Task: estimate the PET-OMat-S (machine-learned potential) result for trigonal Mn2FeCoNi2 (P3m1).
Answer: elastic constant C44 48.38 GPa, Poisson's ratio (Hill average) 0.330, longitudinal speed of sound in a polycrystal 5.090 km/s, transverse speed of sound in a polycrystal 2.562 km/s and elastic Debye temperature 376.5 K

Task: estimate the MACE-MPA-0 (machine-learned potential) result for tetragonal Y4HfPt5 (P4/mmm).
Answer: elastic constant C44 33.61 GPa, Poisson's ratio (Hill average) 0.365, longitudinal speed of sound in a polycrystal 3.665 km/s, transverse speed of sound in a polycrystal 1.691 km/s and elastic Debye temperature 206.1 K

Task: estimate the PET-OMat-S (machine-learned potential) result for rhombohedral CrHgO2 (R-3m).
Answer: elastic constant C44 5.23 GPa and Poisson's ratio (Hill average) 0.388

Task: estimate the DFT-PBEsol result for HfZr3S6Se2 (R-3m) (on the lattice of TiZr3S6Se2).
Answer: elastic constant C44 30.81 GPa, Poisson's ratio (Hill average) 0.256, longitudinal speed of sound in a polycrystal 4.186 km/s, transverse speed of sound in a polycrystal 2.397 km/s and elastic Debye temperature 281.8 K